DFT results

Ni2Al3 [P-3m1], He migration by the interstitial mechanism, in the fastest direction, within the (001) plane, under 1 bar of He, as if the solution stayed dilute and no compound formed by r2SCAN+rVV10 + harmonic transition-state theory on rescaled r2SCAN geometries and vibrations (remark: not checked against measurements) → base-10 logarithm of the permeability in atoms per meter per second at 100 °C -39.3, base-10 logarithm of the permeability in atoms per meter per second at 400 °C -14.2, base-10 logarithm of the permeability in atoms per meter per second at 800 °C -2.6
Si4O5N2 on Si(001), added O atom (bonded to 1 H at 0.96 Å and 1 Si at 1.63 Å with an angle of 115°; 4.0 Å into the amorphous Si4O5N2 from the interface) at a Si dangling bond (backed by two N and one O) with added OH (charge 0; 4.2 Å into the amorphous Si4O5N2 from the interface) in a stack by HSE06 ΔSCF (remark: atoms' shifts narrowly missed their lab check; one small model of the interface) → ΔBE(O 1s) vs. the interior mean of defect-free amorphous Si4O5N2 -0.04 eV
shorted thin-film capacitor of wurtzite-structured Ga0.67Sc0.33N(0001) with Al-terminated IrAl(001) as top and bottom electrodes, 8 cation planes thick, ordered alloy with zigzag chains of the rarer cation, CsCl-type IrAl strained to fit the film, abrupt single-domain model, at the interface that the polarization points away from by r2SCAN+rVV10 (remark: not checked against measurements) → d_int (last cation plane of the film to first plane of the electrode) 2.53 angstrom, electrode rumpling (first atomic layer) 0.38 angstrom, area-normalized Bader charge of the adjacent half-electrode 6.99 e/nm², mean N Bader charge (outermost N sites of the film) -1.88 e, max. height of film N above the film's terminating cation layer 0.75 angstrom
amorphous InGaZnO_x (In/Ga/Zn molar ratio 1/4/1), O atom (bonded to 1 In and 2 Ga; 3.84 Å from the defect) at an O vacancy (charge +2; the missing O was bonded to 2 Ga and 1 Zn; nearest metals Ga at 1.9 Å, Zn at 2.1 Å, Ga at 2.6 Å, Ga at 3.4 Å and Ga at 3.4 Å) by HSE06 on r2SCAN geometries (remark: such values missed their lab check; a learned potential made the glass; includes a lasting rearrangement of the glass; the sign means little, as η is near 1) → ¹⁷O quadrupole coupling C_Q (eQV_zz/h) -2.56 MHz
AlN (aluminium nitride), substitutional hafnium on the aluminum site next to substitutional zirconium on the aluminum site, charge +1, spin 1/2, about C1 symmetry, nucleus: Al with 4 N at 1.88 to 1.90 Å, 5.43 Å from the atom with the most spin, mean of 2 alike by hybrid DFT (HSE06) (remark: the isotropic part lacks core polarization) → ²⁷Al isotropic hyperfine coupling constant 13.0 MHz, ²⁷Al dipolar hyperfine coupling b (A∥ = a_iso + 2b) 0.72 MHz
GaN(0001) with a 3:4 F:top-layer Ga ratio, after substitution of 2.9 N nm⁻² by 3 F apiece, surface area of 1.05 nm² per cell by r2SCAN+rVV10 (remark: a rebuilt layer, which a real surface needn't reach; from a provisional projection; the polar slab has an unscreened field) → avg. ICOHP of intact Ga–F/Ga–N back bonds, before modification, surface Ga binding 1 added F -5.31 eV, average ICOHP of intact back bonds to F and N after modification, for surface Ga bonded to 1 added F -5.27 eV
Si (elemental silicon) [Fd-3m, no. 227], helium interstitial at the 90° Shockley partial, Burgers vector 1/6⟨112⟩, line along ⟨110⟩, glide plane (111), core structure: glide set, with the double-period reconstruction, one defect per 15.4 Å of line by DFT (r2SCAN) (remark: this method missed its lab check) → dislocation binding energy of the defect with charge 0, positive if attractive 0.56 eV
the reaction SiH2I2* → SiH2I* + I* on Ni/Si-terminated NiSi(111) precovered with 1.9 dmap per nm², 1.54 nm² cell, dmap: 1-dimethylamino-2-propoxide by r2SCAN+rVV10//rev-vdW-DF2 (remark: not checked against measurements; the layer has a lower arrangement that the search missed) → ΔrE for separately adsorbed species -1.44 eV
single Mo adatom on the Al_0.75W_0.25 top layer of Al(111) by transition-state theory on PBEsol with r2SCAN+rVV10's prefactor (remark: not checked against measurements; a lower route may have been missed; the adatom is partly embedded, or the surface buckles under it; the added element's arrangement is assumed) → jump rate per path along the easiest diffusion direction at 25 °C 7.7e-28 s⁻¹, jump rate per path along the easiest diffusion direction at 100 °C 8.9e-20 s⁻¹, jump rate per path along the easiest diffusion direction at 250 °C 1.4e-10 s⁻¹, jump rate per path along the easiest diffusion direction at 400 °C 1.7e-05 s⁻¹
bond cleavage in N2H4* yielding NH2NH* and H* on the (111) facet of Ir after preadsorption of 1.9 C5H4Et per nm², in-plane cell area 1.61 nm² by r2SCAN+rVV10//rev-vdW-DF2 (remark: the same calculation in rev-vdW-DF2 missed its lab check on clean surfaces' barriers; the clean surface's cell may differ in width) → TS energy shift, covered minus clean surface, gas-referenced 0.51 eV
near-interface O dangling bond back-bonded to three Hf for amorphous HfO2 on monolayer MoS2, 1.4 Å into the amorphous HfO2 from interface 2, total charge 0, reaction: O-H → bare O + H on a nearby anion by r2SCAN+rVV10 + harmonic transition-state theory (remark: one path at one site in one model; only H's modes are counted; no tunnelling; not checked against measurements) → forward-rate isotope ratio, H over D, at T = 125 °C 3.4, forward-rate isotope ratio, H over D, at T = 400 °C 2.4, kinetic isotope effect on the reverse rate constant, kH/kD, at 125 °C 3.6, kinetic isotope effect on the reverse rate constant, kH/kD, at 400 °C 2.4
alpha-quartz silicon dioxide [P3221, no. 154], substitutional fluorine on the oxygen site next to substitutional tin on the silicon site, total magnetic moment 0 μB for q = +1 and 1 μB for q = 0, metastable configuration at q = +1 by HISS (remark: it has rearranged away from the named sites) → ΔQ in the one-dimensional configuration coordinate diagram (+1/0) 8.99 amu^½ Å, largest shift in atomic position between the relaxed +1 and 0 charge states 0.67 angstrom
β-Si3N4(0001) surface with 6.0 NH2 and 6.0 NH groups per nm², O atom (in C2CoNO3; bonded to N) of the adsorbed product of the step Co(CO)3(NO) → Co(CO)2(NO)* + CO, adsorption density 0.67 nm⁻² by r2SCAN ΔSCF on r2SCAN+rVV10 geometries (remark: not checked against measurements; the product may have lower forms) → ΔBE_initial(O 1s) vs. O bonded to N in Co(CO)3(NO)(g) -2.20 eV
gas-phase ligand exchange TiCpCl3 + SiH3N(CH3)2 → Ti(N(CH3)2)CpCl2 + SiH3Cl by transition-state theory with Eckart tunneling on PW6B95-D3(BJ)//ωB97X-D3(BJ) (remark: not checked against measurements) → log₁₀[k∞(100 °C)/(cm³ molec⁻¹ s⁻¹)] -24.6, log₁₀[k∞(200 °C)/(cm³ molec⁻¹ s⁻¹)] -23.1, log₁₀[k∞(300 °C)/(cm³ molec⁻¹ s⁻¹)] -22.0, log₁₀[k∞(400 °C)/(cm³ molec⁻¹ s⁻¹)] -21.2
clean (001)-oriented monoclinic HfO2 surface, F atom (bonded to Mo, and to 2 Hf of the surface) of intact adsorbed MoF6, adsorption density 0.95 nm⁻² by PBEsol ΔSCF on r2SCAN+rVV10 geometries (remark: its lab check passed, but had no case like this; the surface is metastable, as it has a lower form; partly dissociated, with a bond stretched by over 18%; at best metastable, as a reacted form is lower; a bond of the surface opens) → F 1s core-level binding energy (CLBE, from the surface's pre-adsorption vacuum level, aligned to one measured peak) 690.97 eV
conversion of adsorbed Pt(acac)2 and adsorbed O to adsorbed Pt(CH3C(O)CHC(CH2)O)(acac) and adsorbed OH on Pt(111), acac: acetylacetonate by optB88-vdW//rev-vdW-DF2 (remark: the same calculation in rev-vdW-DF2 missed its lab check; the barrier may be too low, as DFT didn't follow the whole path) → activation energy relative to the separately adsorbed reactants 0.89 eV